{"compound": "WOI⁺ + I + 2e⁻ channel in electron ionization of gaseous WOI2", "method": "r2SCAN-D4//ωB97X-D3(BJ)", "remark": "not checked against measurements", "thermochemical threshold energy at 0 K [eV]": 11.54}